Crystal; Symmetry; Case; Method; Result
tetragonal GaCu3La2Ge4; #115; neutral gallium antisite on the germanium site (Ga_Ge) (site 3 of 3), supercell size: 30 atoms; r2SCAN; density of states within about 0.4 eV of the Fermi energy 0.269 states/eV per atom
hexagonal Ti2GeN; #194; -; r2SCAN; density of states within about 0.4 eV of the Fermi energy 0.505 states/eV per atom
In2Al; Fddd; neutral Al-on-In antisite (13-fold site), 36-atom cell; r2SCAN; density of states within about 0.4 eV of the Fermi energy 0.426 states/eV per atom
monoclinic Sn4AgAuCo2; #12; -; PBEsol; "density of states within about 0.4 eV of the Fermi energy 0.616 states/eV per atom; Hill-averaged shear modulus GH 44.02 GPa; Hill-averaged Young's modulus 116.7 GPa; largest normal-mode wavenumber at the simulation cell's Brillouin-zone center 231.2 1/cm; VRH Poisson's ratio 0.326; polycrystalline P-wave velocity 4.167 km/s"
orthorhombic ZnLa3O6; #36; neutral zinc antisite on the lanthanum site (Zn_La) (site 1 of 2), supercell size: 40 atoms; r2SCAN+SOC; density of states within about 0.4 eV of the Fermi energy 0.954 states/eV per atom
trigonal VMo2WSe8; #156; tantalum at the molybdenum position (Ta_Mo) (site 2 of 2), 1 out of 6; BEEF-vdW; "density of states within about 0.4 eV of the Fermi energy 0.278 states/eV per atom; DOS spin polarization near EF -10.01 %; net μ_spin per cell 2.944 Bohr magnetons; maximum spin magnetic moment on a single atom 1.018 Bohr magnetons"
hexagonal FeV3Nb2; #194; neutral vanadium vacancy (Vac_V), supercell size: 36 atoms; r2SCAN; density of states within about 0.4 eV of the Fermi energy 0.960 states/eV per atom
cubic AgCo4Nb; #216; -; PBEsol; "density of states within about 0.4 eV of the Fermi energy 1.301 states/eV per atom; DOS spin polarization near EF -48.27 %; maximum spin magnetic moment on a single atom 0.835 Bohr magnetons; E_MAE (easy axis > 0) 0.000 meV atom⁻¹; uniaxial magnetocrystalline anisotropy constant Ku (positive for easy axis) 0.000 MJ/m³; M_orb for the most magnetic atomic species 0.058 Bohr magnetons"